crystal  system  functional  remark  transition level above valence band of 4H-SiC (+2/+1) [eV]
V_C near the interface of 4H-SiC with SiO2 on both polar c-plane faces  Si-coordinated site (CN = 4) in 4H-SiC, d = 1.3 Å from interface 1, (0001) Si face in contact with SiO2  TASK  one site in one model; the defect moves or rebonds away from this site; the same calculation in HSE06 missed its lab check  1.28